First-principles data

1. a shorted capacitor of tetragonal (P4mm) BaTiO3 (001) between Pt(001) electrodes, 17 cation planes thick, ending in TiO2, at -3% biaxial strain, fcc Pt strained to fit the film, abrupt single-domain model: PBEsol on r2SCAN+rVV10 geometries (remark: the same calculation in HSE06 missed its lab check; a band edge is near the Fermi level in r2SCAN+rVV10, so carriers may spill into the film) Schottky barrier for electrons ΦBn (P away from the contact) 0.49 eV, electron Schottky barrier height with polarization pointing toward the interface -0.12 eV, p-type Schottky barrier with polarisation pointing away from the interface 1.39 eV, hole injection barrier at the electrode to which the polarization points 2.00 eV
2. ferroelectric Pca2_1 Hf0.5Zr0.5O2(111) film sandwiched between Ru(0001) electrodes under short-circuit conditions, 6 cation planes thick, ordered alloy, hcp Ru strained to fit the film, abrupt single-domain model, polarization counted from cubic fluorite, with 1/2 O removed and 1/2 N added for each outermost cation at its top interface, polarized away from the top interface: LDA on r2SCAN+rVV10 geometries (remark: the same calculation in HSE06 missed its lab check) Schottky barrier for electrons ΦBn (P away from the contact) 1.39 eV, electron Schottky barrier height with polarization pointing toward the interface 1.70 eV, p-type Schottky barrier with polarisation pointing away from the interface 2.58 eV, hole injection barrier at the electrode to which the polarization points 2.27 eV
3. a shorted capacitor of polar (Pca21) Hf0.5Zr0.5O2 (001) between Ti-ended TiN(111) electrodes, 8 cation planes thick, ordered alloy, rock-salt TiN strained to fit the film, abrupt single-domain model, polarization counted from cubic fluorite, with 1/6 O added for each outermost cation at its top interface, polarized toward the top interface: PBEsol on r2SCAN+rVV10 geometries (remark: the same calculation in HSE06 missed its lab check; sensitive to spin) Schottky barrier for electrons ΦBn (P away from the contact) 0.72 eV, electron Schottky barrier height with polarization pointing toward the interface 0.74 eV, p-type Schottky barrier with polarisation pointing away from the interface 3.31 eV, hole injection barrier at the electrode to which the polarization points 3.29 eV
4. metal-ferroelectric-metal stack of (111)-oriented Pca2_1 ZrO2 and Ir(111) electrodes at zero bias, 6 cation layers, mismatch taken up by straining the fcc Ir, abrupt interfaces, no domain walls, P = 0 taken at cubic fluorite: RPBE on r2SCAN+rVV10 geometries (remark: the same calculation in HSE06 missed its lab check) Schottky barrier for electrons ΦBn (P away from the contact) 1.66 eV, electron Schottky barrier height with polarization pointing toward the interface 1.84 eV, p-type Schottky barrier with polarisation pointing away from the interface 2.25 eV, hole injection barrier at the electrode to which the polarization points 2.07 eV
5. shorted parallel-plate capacitor made of (0001)-oriented WZ AlN and (111)-oriented, tantalum-terminated TaC electrodes, 8 cation layers, mismatch taken up by straining the rock-salt TaC, abrupt interfaces, no domain walls: r2SCAN+rVV10 (remark: the same calculation in HSE06 missed its lab check) Schottky barrier for electrons ΦBn (P away from the contact) 2.68 eV, electron Schottky barrier height with polarization pointing toward the interface 1.80 eV, p-type Schottky barrier with polarisation pointing away from the interface 2.23 eV, hole injection barrier at the electrode to which the polarization points 3.10 eV
6. (001)-oriented SrVO3/P4mm-PbZr0.5Ti0.5O3/SrVO3 heterostructure with VO2-terminated electrodes under short-circuit boundary conditions, 17 cation planes thick, ending in PbO, ordered alloy, cubic perovskite SrVO3 strained to fit the film, abrupt single-domain model: PBEsol with a finer k-mesh on r2SCAN+rVV10 geometries (remark: the same calculation in HSE06 missed its lab check; sensitive to spin; a band edge is near the Fermi level in r2SCAN+rVV10, so carriers may spill into the film) Schottky barrier for electrons ΦBn (P away from the contact) 1.07 eV, electron Schottky barrier height with polarization pointing toward the interface -0.01 eV, p-type Schottky barrier with polarisation pointing away from the interface 1.33 eV, hole injection barrier at the electrode to which the polarization points 2.42 eV
7. ferroelectric Pca2_1 Hf0.5Zr0.5O2(001) film sandwiched between Mo(110) electrodes under short-circuit conditions, thickness: 8 cation planes, alloy: ordered, electrodes: bcc Mo strained to the film, model: abrupt, single-domain, P reference: cubic fluorite, top interface: 100% Y on the outermost cation sites and 1/2 O removed per site, P direction: top to bottom: RPBE on r2SCAN+rVV10 geometries (remark: the same calculation in HSE06 missed its lab check) Schottky barrier for electrons ΦBn (P away from the contact) 2.80 eV, electron Schottky barrier height with polarization pointing toward the interface 1.19 eV, p-type Schottky barrier with polarisation pointing away from the interface 1.33 eV, hole injection barrier at the electrode to which the polarization points 2.94 eV
8. a shorted capacitor of tetragonal (P4mm) PbTiO3 (001) between Pt(001) electrodes, 13 cation planes thick, ending in TiO2, fcc Pt strained to fit the film, abrupt single-domain model: PBEsol on r2SCAN+rVV10 geometries (remark: the same calculation in HSE06 missed its lab check; a band edge is near the Fermi level in r2SCAN+rVV10, so carriers may spill into the film) Schottky barrier for electrons ΦBn (P away from the contact) 0.62 eV, electron Schottky barrier height with polarization pointing toward the interface 0.10 eV, p-type Schottky barrier with polarisation pointing away from the interface 1.05 eV, hole injection barrier at the electrode to which the polarization points 1.57 eV
9. a shorted capacitor of polar (Pca21) Hf0.5Zr0.5O2 (001) between W(110) electrodes, 8 cation planes thick, ordered alloy, bcc W strained to fit the film, abrupt single-domain model, polarization counted from cubic fluorite, with 1 O removed for each outermost cation at its top interface, polarized away from the top interface: PBEsol with a finer k-mesh on r2SCAN+rVV10 geometries (remark: the same calculation in HSE06 missed its lab check) Schottky barrier for electrons ΦBn (P away from the contact) 1.27 eV, electron Schottky barrier height with polarization pointing toward the interface 1.64 eV, p-type Schottky barrier with polarisation pointing away from the interface 2.78 eV, hole injection barrier at the electrode to which the polarization points 2.42 eV
10. a shorted capacitor of wurtzite Al0.67Sc0.33N (0001) between Al(001) electrodes, 8 cation planes thick, ordered alloy with zigzag chains of the rarer cation, fcc Al strained to fit the film, abrupt single-domain model: RPBE on r2SCAN+rVV10 geometries (remark: the same calculation in HSE06 missed its lab check; an electrode reconstructed) Schottky barrier for electrons ΦBn (P away from the contact) 0.48 eV, electron Schottky barrier height with polarization pointing toward the interface 1.06 eV, p-type Schottky barrier with polarisation pointing away from the interface 2.55 eV, hole injection barrier at the electrode to which the polarization points 1.97 eV
11. MFM capacitor at V = 0 (film: Pca21 ZrO2 (111), both electrodes: MoN (0001) with N termination), 6 cation layers thick, NiAs-type MoN strained to match the film, abrupt interfaces, single domain, polarization referenced to cubic fluorite: HSE06 band edges on the r2SCAN+rVV10 line-up (remark: this method missed its lab check; an electrode reconstructed; the film became distorted at an interface) Schottky barrier for electrons ΦBn (P away from the contact) 3.36 eV, electron Schottky barrier height with polarization pointing toward the interface 3.05 eV, p-type Schottky barrier with polarisation pointing away from the interface 2.19 eV, hole injection barrier at the electrode to which the polarization points 2.50 eV
12. a shorted capacitor of tetragonal (P4mm) PbTiO3 (001) between Ni-ended NiAl(001) electrodes, 17 cation planes thick, ending in PbO, CsCl-type NiAl strained to fit the film, abrupt single-domain model: PBEsol on r2SCAN+rVV10 geometries (remark: the same calculation in HSE06 missed its lab check; a band edge may be pinned at the Fermi level) Schottky barrier for electrons ΦBn (P away from the contact) 0.93 eV, electron Schottky barrier height with polarization pointing toward the interface 0.30 eV, p-type Schottky barrier with polarisation pointing away from the interface 0.74 eV, hole injection barrier at the electrode to which the polarization points 1.38 eV
13. short-circuited Al(111)/wurtzite AlN(0001)/Al(111) capacitor, tFE = 10 cation layers, Al (FCC) strained to match the FE, single domain, abrupt metal/FE interfaces: RPBE on r2SCAN+rVV10 geometries (remark: the same calculation in HSE06 missed its lab check; an electrode reconstructed) Schottky barrier for electrons ΦBn (P away from the contact) 1.91 eV, electron Schottky barrier height with polarization pointing toward the interface 1.98 eV, p-type Schottky barrier with polarisation pointing away from the interface 2.43 eV, hole injection barrier at the electrode to which the polarization points 2.35 eV
14. shorted parallel-plate capacitor made of (0001)-oriented WZ Al0.75Sc0.25N and (111)-oriented, zirconium-terminated ZrN electrodes, 8 cation layers thick, ordered alloy with minority cations in zigzag chains, rock-salt ZrN strained to match the film, abrupt interfaces, single domain: TASK on r2SCAN+rVV10 geometries (remark: the same calculation in HSE06 missed its lab check; a band edge is near the Fermi level in r2SCAN+rVV10, so carriers may spill into the film) Schottky barrier for electrons ΦBn (P away from the contact) 0.38 eV, electron Schottky barrier height with polarization pointing toward the interface 1.77 eV, p-type Schottky barrier with polarisation pointing away from the interface 4.51 eV, hole injection barrier at the electrode to which the polarization points 3.13 eV
15. a shorted capacitor of polar (Pca21) Hf0.5Zr0.5O2 (001) between Pd(111) electrodes, 8 cation planes thick, ordered alloy, fcc Pd strained to fit the film, abrupt single-domain model, polarization counted from cubic fluorite: r2SCAN+rVV10 (remark: the same calculation in HSE06 missed its lab check; the electrode is strained by up to 5.4%) Schottky barrier for electrons ΦBn (P away from the contact) 2.47 eV, electron Schottky barrier height with polarization pointing toward the interface 2.80 eV, p-type Schottky barrier with polarisation pointing away from the interface 2.14 eV, hole injection barrier at the electrode to which the polarization points 1.81 eV
16. shorted ferroelectric capacitor with P4mm BaTiO3(001) meeting the terminal Ir plane of IrAl(001) at both interfaces, ferroelectric thickness 17 cation layers, TiO2 terminal planes, CsCl-structure IrAl contacts strained to match the film, ideally abrupt interfaces, one domain: PBEsol on r2SCAN+rVV10 geometries (remark: the same calculation in HSE06 missed its lab check; the electrode is strained by up to 6.2%; carriers spilled into the film in r2SCAN+rVV10, so barriers and fields reflect a pinned band edge, not the interface) Schottky barrier for electrons ΦBn (P away from the contact) 0.18 eV, electron Schottky barrier height with polarization pointing toward the interface -0.27 eV, p-type Schottky barrier with polarisation pointing away from the interface 1.64 eV, hole injection barrier at the electrode to which the polarization points 2.08 eV
17. short-circuited Pt(111)/wurtzite Al0.67Sc0.33N(0001)/Pt(111) capacitor, 8 cation planes thick, ordered alloy with zigzag chains of the rarer cation, at -1% biaxial strain, fcc Pt strained to fit the film, abrupt single-domain model: HSE06 band edges on the r2SCAN+rVV10 line-up (remark: this method missed its lab check) Schottky barrier for electrons ΦBn (P away from the contact) 2.33 eV, electron Schottky barrier height with polarization pointing toward the interface 2.69 eV, p-type Schottky barrier with polarisation pointing away from the interface 2.10 eV, hole injection barrier at the electrode to which the polarization points 1.74 eV
18. a shorted capacitor of tetragonal (P4mm) BaTiO3 (001) between Rh(001) electrodes, 17 cation planes thick, ending in TiO2, fcc Rh strained to fit the film, abrupt single-domain model: spin-polarized r2SCAN+rVV10 on geometries relaxed without spin (remark: the same calculation in HSE06 missed its lab check; carriers spilled into the film in r2SCAN+rVV10, so barriers and fields reflect a pinned band edge, not the interface) Schottky barrier for electrons ΦBn (P away from the contact) 0.34 eV, electron Schottky barrier height with polarization pointing toward the interface -0.30 eV, p-type Schottky barrier with polarisation pointing away from the interface 1.87 eV, hole injection barrier at the electrode to which the polarization points 2.51 eV
19. shorted parallel-plate capacitor made of (0001)-oriented WZ Al0.67Sc0.33N and (111)-oriented, niobium-terminated NbN electrodes, 8 cation layers thick, ordered alloy with minority cations in zigzag chains, rock-salt NbN strained to match the film, abrupt interfaces, single domain: HSE06 band edges on the r2SCAN+rVV10 line-up (remark: this method missed its lab check; the electrode is strained by up to 5.0%) Schottky barrier for electrons ΦBn (P away from the contact) 1.31 eV, electron Schottky barrier height with polarization pointing toward the interface 0.70 eV, p-type Schottky barrier with polarisation pointing away from the interface 2.71 eV, hole injection barrier at the electrode to which the polarization points 3.33 eV
20. shorted ferroelectric capacitor with P4mm PbTiO3(001) meeting the terminal Ru plane of RuAl(001) at both interfaces, ferroelectric thickness 17 cation layers, TiO2 terminal planes, CsCl-structure RuAl contacts strained to match the film, ideally abrupt interfaces, one domain: LDA on r2SCAN+rVV10 geometries (remark: the same calculation in HSE06 missed its lab check; the electrode is strained by up to 8.0%; carriers spilled into the film in r2SCAN+rVV10, so barriers and fields reflect a pinned band edge, not the interface) Schottky barrier for electrons ΦBn (P away from the contact) 0.44 eV, electron Schottky barrier height with polarization pointing toward the interface -0.28 eV, p-type Schottky barrier with polarisation pointing away from the interface 1.16 eV, hole injection barrier at the electrode to which the polarization points 1.88 eV
21. MFM capacitor at V = 0 (film: Pca21 ZrO2 (001), both electrodes: TiN (111) with Ti termination), 6 cation layers, rock-salt TiN strained to match the film, abrupt interfaces, single domain, polarization referenced to cubic fluorite: PBEsol on r2SCAN+rVV10 geometries (remark: the same calculation in HSE06 missed its lab check; the film is so thin that its interfaces distort its middle) Schottky barrier for electrons ΦBn (P away from the contact) 0.53 eV, electron Schottky barrier height with polarization pointing toward the interface 0.30 eV, p-type Schottky barrier with polarisation pointing away from the interface 3.25 eV, hole injection barrier at the electrode to which the polarization points 3.48 eV
22. a shorted capacitor of wurtzite AlN (0001) between O-ended RuO2(101) electrodes, 8 cation planes thick, rutile RuO2 strained to fit the film, single domain: PBEsol with a finer k-mesh on r2SCAN+rVV10 geometries (remark: the same calculation in HSE06 missed its lab check; an electrode reconstructed; an interface reacted) Schottky barrier for electrons ΦBn (P away from the contact) 3.51 eV, electron Schottky barrier height with polarization pointing toward the interface 2.28 eV, p-type Schottky barrier with polarisation pointing away from the interface 0.68 eV, hole injection barrier at the electrode to which the polarization points 1.90 eV
23. a shorted capacitor of polar (Pca21) HfO2 (111) between N-ended WN(0001) electrodes, 6 cation planes thick, NiAs-type WN strained to fit the film, abrupt single-domain model, polarization counted from cubic fluorite: TASK on r2SCAN+rVV10 geometries (remark: the same calculation in HSE06 missed its lab check; the electrode is strained by up to 5.0%; an electrode reconstructed) Schottky barrier for electrons ΦBn (P away from the contact) 2.69 eV, electron Schottky barrier height with polarization pointing toward the interface 3.57 eV, p-type Schottky barrier with polarisation pointing away from the interface 3.13 eV, hole injection barrier at the electrode to which the polarization points 2.24 eV
24. shorted ferroelectric capacitor with P4mm PbTiO3(001) meeting the terminal Co plane of CoAl(001) at both interfaces, ferroelectric thickness 17 cation layers, TiO2 terminal planes, CsCl-structure CoAl contacts strained to match the film, ideally abrupt interfaces, one domain: RPBE on r2SCAN+rVV10 geometries (remark: the same calculation in HSE06 missed its lab check; carriers spilled into the film in r2SCAN+rVV10, so barriers and fields reflect a pinned band edge, not the interface) Schottky barrier for electrons ΦBn (P away from the contact) 0.74 eV, electron Schottky barrier height with polarization pointing toward the interface -0.30 eV, p-type Schottky barrier with polarisation pointing away from the interface 0.99 eV, hole injection barrier at the electrode to which the polarization points 2.04 eV